First-principles data

orthorhombic GdIr2B2 (space group Fddd) / r2SCAN / bulk modulus 208 GPa
hexagonal NbO (space group P-6m2) / PBE / bulk modulus 243 GPa
tetragonal Li2LaTa2O7 (space group I4/mmm) / r2SCAN / bulk modulus 115 GPa
trigonal TaMoBe4 (space group P-3m1) / r2SCAN / bulk modulus 188 GPa
cubic Er4Rh7Sn6 (space group Im-3m) / PBE / bulk modulus 122 GPa
Re2NiOs (space group Cmcm) / r2SCAN / bulk modulus 371 GPa
tetragonal Sc2BeSi2 (space group P4/mbm) / PBE / bulk modulus 101 GPa
monoclinic RbUO3Cl (space group P2_1/m) / r2SCAN+rVV10 / bulk modulus 31 GPa
CsLaCdTe3 (space group Cmcm) / r2SCAN+rVV10 / bulk modulus 20 GPa
monoclinic Cu3Be2B2S7 (space group C2) / PBE / bulk modulus 99 GPa
V4IrPtB4 (space group Immm) / r2SCAN / bulk modulus 271 GPa
monoclinic NaAlTiO4 (space group P2_1/m), ISPIN = 1 / r2SCAN / bulk modulus 96 GPa
tetragonal Th2Ti2Sb2O3 (space group I4/mmm) / r2SCAN / bulk modulus 121 GPa
Ti2CrAl5 (space group I4/mmm) / PBE / bulk modulus 107 GPa
hexagonal ScZrS2 (space group P6_3/mmc), ISPIN = 1 / r2SCAN / bulk modulus 125 GPa
hexagonal HfIr3B2 (space group P6/mmm) / r2SCAN / bulk modulus 298 GPa
trigonal LaTiAsO6 (space group P312) / r2SCAN / bulk modulus 157 GPa
Zr2CS MAX phase (space group P6_3/mmc) / r2SCAN / bulk modulus 173 GPa [experimental value: bulk modulus 186 GPa (MAX phase)]
ZrCoSn (space group P-62m) / PBE / bulk modulus 140 GPa
hexagonal Cs3OI (space group P6_3/mmc) / r2SCAN+rVV10 / bulk modulus 13 GPa
hexagonal CrV3N4 (space group P-6m2) / PBE / bulk modulus 339 GPa
orthorhombic HgCoAlO4 (space group Imma) / PBE / bulk modulus 170 GPa
Li4NH (space group I41/a) / PBE / bulk modulus 45 GPa
rhombohedral NiAl2SiO6 (space group R3) / r2SCAN+U / bulk modulus 252 GPa